Formula; Symmetry; Case; Theory; Mean outward relaxation of the nearest neighbours around the defect [Å]; Maximum host-atom displacement [Å]
trigonal ordered In0.75Ga0.25Se; P3m1; neutral V_In defect (site 2 of 3), periodic cell with 32 atoms; PBE+D3(BJ); -0.407; 1.679
monoclinic C2 Mg1 N4 Pb1; C2/m; neutral V_Mg defect, periodic cell with 32 atoms; DFT-PBE; 0.309; 0.337
Sc2InAl2N5; R-3m; neutral Al-on-In antisite, 40-atom cell; DFT-r2SCAN; -0.127; 0.128
Ti2HgC2; P4mm; neutral C-on-Hg antisite, 40-atom cell; DFT-PBE; -0.390; 0.390
tetragonal Br1 Cl1 Ti1; P4/nmm; neutral V_Cl defect, periodic cell with 24 atoms; DFT (LDA); 0.045; 0.316
rhombohedral nickel manganese oxide Ni6MnO8; R-3m; neutral Mn_Ni defect (site 2 of 2), periodic cell with 30 atoms; DFT-PBE; 0.016; 0.026
WMo3Se8; P-6m2; neutral Se-on-Mo antisite (site 2 of 2), 36-atom cell; PBE+D3(BJ); 0.141; 0.192
A15 Zr3Au; -; neutral V_Au defect, periodic cell with 32 atoms; DFT-PBE; 0.035; 0.035
tetragonal Cl6 Cs2 Sb1; I41/amd; neutral V_Cs defect, periodic cell with 36 atoms; DFT-PBEsol; 0.066; 0.111
cubic chromium silicide Cr3Si; Pm-3n; neutral Cr_Si defect, periodic cell with 32 atoms; DFT-r2SCAN; -0.003; 0.017
tetragonal ordered Ga0.8Al0.2As; I-4; neutral V_Al defect, periodic cell with 40 atoms; DFT-PBEsol; -0.313; 0.314
Mo2STe3; P3m1; neutral Mo vacancy (next to 3 S and 3 Te), 24-atom cell; rev-vdW-DF2; -0.025; 0.158
rhombohedral Bi1 Lu1 Sb1 Sc1; R3m; neutral V_Lu defect, periodic cell with 28 atoms; DFT-PBE; -0.064; 0.105
tetragonal ordered CdS0.5Se0.5; P-4m2; neutral V_Cd defect, periodic cell with 32 atoms; DFT-PBE; -0.117; 0.214
Pt3TeS3Se2; Cm; neutral S-on-Se antisite (site 1 of 2), 27-atom cell; PBE+D3(BJ); -0.027; 0.037
ScInGa2Se6; P-3m1; neutral Ga-on-Sc antisite, 40-atom cell; DFT-PBE; 0.140; 0.906